First-principles data

Ba3SrZn2W2O12 (R3m), self-trapped hole by DFT-r2SCAN -> self-trapping energy EST 0.55 eV, Et − Ev 1.80 eV, lattice deformation energy 1.25 eV
monoclinic GeP (C2/m), self-trapped electron by r2SCAN+rVV10 (remark: no self-trapped carrier was found) -> self-trapping energy EST 0.00 eV
chalcopyrite BeSnP2, small electron polaron by DFT-r2SCAN (remark: no self-trapped carrier was found) -> self-trapping energy EST 0.00 eV
CuHg2AlS4 (I-4), self-trapped electron by DFT-r2SCAN (remark: no self-trapped carrier was found) -> self-trapping energy EST 0.00 eV
Ra2B5O9I (Pnn2), self-trapped electron by DFT-r2SCAN -> self-trapping energy EST 0.52 eV, energy level below the conduction band minimum 1.75 eV, lattice deformation energy 1.23 eV
Cd2AsCl2 (P21/c), small electron polaron by r2SCAN+rVV10 (remark: no self-trapped carrier was found) -> self-trapping energy EST 0.00 eV
Sc6MoO12 (R-3), self-trapped hole (STH) by DFT-r2SCAN -> self-trapping energy EST 0.68 eV, Et − Ev 1.98 eV, lattice deformation energy 1.30 eV, hopping barrier 0.18 eV
Rb2WO4 (C2/m), self-trapped hole by DFT-r2SCAN -> self-trapping energy EST 0.66 eV, Et − Ev 2.07 eV, lattice deformation energy 1.41 eV
3R-MoS2, small electron polaron by r2SCAN+rVV10 (remark: no self-trapped carrier was found) -> self-trapping energy EST 0.00 eV
Rb6InP3S14 (C2/c), small electron polaron by r2SCAN+rVV10 -> self-trapping energy EST 0.66 eV, energy level below the conduction band minimum 2.01 eV, lattice deformation energy 1.35 eV, hopping barrier 0.61 eV
zincblende CdSe (F-43m), small electron polaron by r2SCAN+rVV10 (remark: no self-trapped carrier was found) -> self-trapping energy EST 0.00 eV
Os2Si3 (Pbcn), self-trapped hole (STH) by DFT-r2SCAN (remark: no self-trapped carrier was found) -> self-trapping energy EST 0.00 eV
BaIn2O4 (P21/m), small electron polaron by DFT-r2SCAN (remark: no self-trapped carrier was found) -> self-trapping energy EST 0.00 eV
CsOH·2H2O (Pca21), small electron polaron by DFT-r2SCAN (remark: no self-trapped carrier was found) -> self-trapping energy EST 0.00 eV
SrCuScS3 (Cmcm), small electron polaron by DFT-r2SCAN (remark: no self-trapped carrier was found) -> self-trapping energy EST 0.00 eV
Bi12GeO20 (I23), small electron polaron by DFT-r2SCAN (remark: no self-trapped carrier was found) -> self-trapping energy EST 0.00 eV
Bi2OS2 (P4/nmm), self-trapped hole by r2SCAN+rVV10 (remark: no self-trapped carrier was found) -> self-trapping energy EST 0.00 eV
ordered Hg0.5Cd0.5O (R-3m), small electron polaron by DFT-r2SCAN (remark: no self-trapped carrier was found) -> self-trapping energy EST 0.00 eV
alpha-CaSiN2, self-trapped hole (STH) by DFT-r2SCAN -> self-trapping energy EST 0.26 eV, Et − Ev 0.74 eV, lattice deformation energy 0.48 eV
La2SiO5 (C2/c), self-trapped hole by DFT-r2SCAN -> self-trapping energy EST 0.63 eV, Et − Ev 1.90 eV, lattice deformation energy 1.27 eV, hopping barrier 0.30 eV
MgIn2SnAs4 (I-42m), self-trapped hole (STH) by r2SCAN+rVV10 (remark: no self-trapped carrier was found) -> self-trapping energy EST 0.00 eV
Ag2Ga2TeSe3 (C2), self-trapped hole by r2SCAN+rVV10 (remark: no self-trapped carrier was found) -> self-trapping energy EST 0.00 eV
RhSbS3 (Pnma), self-trapped electron by DFT-r2SCAN (remark: no self-trapped carrier was found) -> self-trapping energy EST 0.00 eV
Sr7Zr(BO3)6 (R-3), self-trapped hole (STH) by DFT-r2SCAN -> self-trapping energy EST 1.04 eV, Et − Ev 2.47 eV, lattice deformation energy 1.43 eV
Cu2HgO4 (I41/a), self-trapped hole (STH) by DFT-r2SCAN (remark: no self-trapped carrier was found) -> self-trapping energy EST 0.00 eV
In2Se2S (C2/m), self-trapped hole (STH) by r2SCAN+rVV10 (remark: The perfect crystal gains by a distortion that a defect or a carrier set off in another calculation, so it is probably unstable at 0 K, and these numbers are for the undistorted form) -> self-trapping energy EST 0.01 eV, Et − Ev 1.01 eV, lattice deformation energy 1.00 eV
BaWO4 (P21/c), small electron polaron by DFT-r2SCAN -> self-trapping energy EST 0.61 eV, energy level below the conduction band minimum 1.56 eV, lattice deformation energy 0.95 eV
Ba13Sn8Si6As22 (I-42m), self-trapped hole (STH) by r2SCAN+rVV10 (remark: no self-trapped carrier was found) -> self-trapping energy EST 0.00 eV
AgCu2PS4 (Pmn21), small electron polaron by DFT-r2SCAN (remark: no self-trapped carrier was found) -> self-trapping energy EST 0.00 eV
norsethite BaMg(CO3)2 (R-3c), small electron polaron by DFT-r2SCAN -> self-trapping energy EST 1.67 eV, energy level below the conduction band minimum 4.34 eV, lattice deformation energy 2.67 eV, hopping barrier 1.03 eV
AgSnO(PO4) (C2/c), self-trapped electron by DFT-r2SCAN (remark: no self-trapped carrier was found) -> self-trapping energy EST 0.00 eV
ordered Mg0.5Cd0.5Te (P3m1), small electron polaron by r2SCAN+rVV10 (remark: no self-trapped carrier was found) -> self-trapping energy EST 0.00 eV